Calculated properties

With PBEsol (partly with r²SCAN force constants) + T-matrix and Boltzmann transport, we obtain for Na on Ga's site in wurtzite GaN [P63mc] (charge -2, no free-carrier scattering, 1e20 defects/cm³, averaged over directions) (remark: the same calculation in r2SCAN missed its lab check on dopants that give free carriers; the defect's scattering is probably a little low) a κL (300 K, defect IFC perturbation only) of 110 W/(m·K).
With r²SCAN + Landauer transport, we obtain for Sc substituting for Al at the asymmetric 35.4° grain boundary (1 -4 1)/(-11 -4 5) (Σ27) in L12 Al3Sc (most favorable arrangement found at an antisite density of 0.94 nm⁻²) (remark: this method missed its lab check on pure metals' clean boundaries) a RA product of 1.79 fΩ m², an average reflection probability R for electrons incident from the (1 4̄ 1) grain of 51.1 %, an average reflection probability R for electrons incident from the (1̄1 4̄ 5) grain of 50.0 % and an areal Landauer conductance of 0.2821 ×10¹⁵ S/m².
With transition-state theory on optB88-vdW//r²SCAN+rVV10, we obtain for the reaction N-H* + Mo(NMe2)4 → N-Mo(NMe2)3* + HNMe2 (Mo(NMe2)4 = tetrakis(dimethylamido)molybdenum) on beta-Si₃N₄ (0001) with 6.0 OH and 6.0 NH groups per nm² (surface cell area 1.50 nm², p = 10 Pa) (remark: r2SCAN+rVV10 missed its lab check on sticking probabilities; a higher saddle may lie on the way; an unconfirmed saddle; its electronic state is in doubt; the slab has a lower form; with estimated vibrations) a base-10 logarithm of the unimolecular rate constant from the adsorbed state in s⁻¹ at 250 °C of -1.8.
Calculations on the removal of one surface atom as H2O(g) on hydroxylated cubic bixbyite In₂O₃(111) (initial bridging OH density 3.4 nm⁻²) at an adsorbed HF coverage of 2.3 nm⁻² (1.78 nm² surface cell) with rev-vdW-DF2//r²SCAN+rVV10 (remark: not checked against measurements; a rebuilt layer, which a real surface needn't reach; an upper bound) yield a removal energy at the easiest site found, with any ligands taken from the surface of 1.16 eV.
With DFT (r2SCAN), we obtain for Ir self-diffusion along the coincidence interface of Ir(111) with N-terminated TiN(111) (lattices matched 16:13 by surface cells, in-plane rotation 13.9°, TiN lattice strained to fit by 0.8% and 0.8%) (remark: this method missed its lab check; an idealized interface) a migration activation energy of Ir monovacancies along [1̄01] of 1.86 eV, a migration activation energy of Ir monovacancies along [12̄1] of 1.86 eV, an Ir self-interstitial Em ∥ [1̄01] of 1.64 eV and an Ir self-interstitial Em ∥ [12̄1] of 1.64 eV.
With HSE06 on r²SCAN geometries, we obtain for Bi on Si's site at the single Shockley stacking fault (4,2) on (0001) in SiC [P63mc] (6H polytype, Zhdanov numbers counted towards the Si face, charge +1) (remark: not checked against measurements) a dopant segregation energy at the site closest to the fault plane, taken from the side of the polar fault with the lower dopant energy, negative values meaning segregation is favored of 0.075 eV and a dopant segregation energy at the most favorable site near the fault, taken from the side of the polar fault with the lower dopant energy, negative values meaning segregation is favored of 0.018 eV.
With PBEsol ΔSCF on r²SCAN+rVV10 geometries, we obtain for a C atom (bonded to 3 H and Si; one of 3 alike) of intact adsorbed SiHMe3 on clean TiN(100) surface (coverage 0.86 × 10¹⁴ cm⁻²) (remark: not checked against measurements; the hole is probably overscreened in this small cell) a core-level C 1s binding-energy shift (relative to C bonded to 3 H and Si in gaseous SiHMe3, after adding the adsorbate-free surface's work function) of -1.52 eV.
With PBE0-D3(BJ), we obtain for gaseous [Hf(vinyl)4]2 an electric dipole moment of 1.19 D, an ε_HOMO of -6.88 eV, a calculated HOMO-LUMO separation of 4.98 eV, a ZPE of 866.1 kJ mol⁻¹, a S°_298 of 773 J/(mol K) and a harmonic frequency of the mode with the highest IR intensity of 3095 cm^-1.
With hybrid DFT (HSE06), we obtain for polar orthorhombic (Pca21) ZrO2 with Sc on 18.8% of the cation sites and compensating vacancies on 4.69% of the O sites (stress-free, one quasi-random Zr26Sc6O61 cell, single domain, axis 1 the long one and 3 along the polarization as counted from fluorite) (remark: not checked against measurements; the polar phase is strongly distorted; a more distorted form of the stress-free polar phase is lower; functionals disagree widely) a piezoelectric tensor component d33 of 1.3 pm/V and a d33,f piezo coefficient of a clamped thin film (c-axis direction) of 1.30 pm/V.
Calculations on a zirconium dopant on a hafnium site (Zr_Hf) in HfO₂ [Pca2₁, No. 29] with DFT (r2SCAN) yield a Bader charge on Zr for defect charge state q = 0 of 2.70 e and a Bader charge on Zr for defect charge state q = -4 of 1.98 e.
Calculations on a Mo atom (in ClMoO2; bonded to 2 O and Cl, and to 2 O of the surface) of the adsorbed product of the step MoO2Cl2 → MoO2Cl* + Cl* on bare hexagonal La2O3(0001) (coverage 0.83 per nm²) with r²SCAN on r²SCAN+rVV10 geometries (remark: the product may have lower forms; a little less sure, as it converged slowly) yield a Bader charge on core-ionised Mo, counting the hole's positive charge of 2.30 e and an increase in the adsorbate's Bader electron population with the core hole (an overestimate of the charge transfer) of 0.56.
With scalar-relativistic Hartree-Fock, we obtain for an isolated pair of neutral Mg and Mn atoms (lowest electronic state found, relative to the separate atoms) (remark: not checked against measurements) a potential energy of interaction with the atoms 1.6 Å apart of 9.498 eV, a potential energy of interaction with the atoms 1.8 Å apart of 5.916 eV, a potential energy of interaction with the atoms 2 Å apart of 3.620 eV, a potential energy of interaction with the atoms 2.2 Å apart of 2.240 eV, a potential energy of interaction with the atoms 2.4 Å apart of 1.458 eV and a potential energy of interaction with the atoms 2.6 Å apart of 0.855 eV.